CHC on Pt(111), A = 1.29 nm² by r2SCAN+rVV10//rev-vdW-DF2 => mean formation energy per adsorbate (0.8 per nm², against CH4(g) and H2(g)) 2.94 eV
InP(110) surface carrying 1.4 adsorbed chlorine atoms per nm², with no adsorbates beforehand, reaction Cl(g) → Cl(surface), cell area 1.47 nm² by rev-vdW-DF2//r2SCAN+rVV10 (remark: r2SCAN+rVV10 missed its lab check on metals) => mean reaction energy (from zero up to this coverage) -2.97 eV
rutile SnO2 [P42/mnm], interstitial Ar by DD-RSH-CAM (remark: the carriers may be the host's own; a lower state may be missing; this method missed its lab check) => highest stable charge 2 e, lowest stable charge 0.00 e
bare Mo(110) vs. amorphous Si3N4 (4.3 nm⁻² NH2, 4.3 nm⁻² NH), initial uptake of MoCl5 after the inhibitor aniline (100 Pa; a layer with a one-molecule gap in each cell wherever it stays), precursor partial pressure 10 Pa by transition-state theory on rev-vdW-DF2//r2SCAN+rVV10 (no better than guessing on published processes) (remark: this method missed its lab check on sticking probabilities; first steps on ideal surfaces, not a film's selectivity; one patch of a glass that a learned potential made; the limits are for a further step that takes 1 s or no time; the slab has a lower form; this approach missed its lab check on selectivity; uptake on Mo(110) may be too high; uptake on Si3N4 may be too high) => lower limit of log10 of the uptake rate on Mo(110) over that on Si3N4 (550 °C) 0.4, upper limit of log10 of the uptake rate on Mo(110) over that on Si3N4 (550 °C) 1.4